Computed values

| Compound | Symmetry | System | Method | Remark | Result |
|---|---|---|---|---|---|
| Cl4 K1 Rb1 Tl2 | P2/m | - | DFT-PBEsol | - | average electronic part of the relative permittivity 3.221; long-wavelength refractive index n∞ averaged over polarisation directions 1.795 |
| Br2 Fr2 I3 P1 | Cm | - | DFT-PBEsol | - | formation energy from the elements -1.06 eV/atom |
| Sc2 Se1 Te2 | R-3m | sheared by +2.25% between the [1-100] and [11-20] axes | hybrid DFT (HSE06) | - | theoretical lowest direct band-gap energy E_dir 1.667 eV |
| Al4 Co6 Cu1 Ru1 | I4mm | - | DFT (LDA) | doubtful: it includes the strain energy of another functional's geometry | enthalpy of mixing ΔH_mix from the P4mm end members Co3CuAl2 and Co3RuAl2 16.07 meV/atom |